First-principles data

orthorhombic Ge6TaZr2 in C222, #21 / DFT-PBEsol / elastic Debye temperature 443.7 K